Within HSEsol, monoclinic MnSb2S4 [C2/m] (+0.75% biaxial strain in the (001) plane) is found to have a net magnetic moment μ of 0.71 μ_B/atom.